Computed values

monoclinic Cu4Ag2Al9 (C2/m), +0.75% uniaxial strain parallel to [010]
functional: PBEsol
calculated Eg: 0.00 eV

monoclinic C18H19Br2FeN6O3S2 (Cc)
functional: optPBE-vdW
remark: doubtful
ΔHf: -0.20 eV per atom

tetragonal Nb4O5 (P42/nmc), -2.4% biaxial strain parallel to (110)
functional: MGGAC
N(E) within ~0.4 eV of EF: 0.242 states/eV per atom

Sr2VO3 (C2/m)
functional: LDA
net magnetization: 0.00 Bohr magnetons per atom